At the PBEsol level, GaAl3As2PSb (#6) shows a V/N of 24 A^3/atom.
At the r2SCAN level, CsKNaSb (#164) (ε_[11-20] = -3%, uniaxial) shows a V/N of 41 A^3/atom.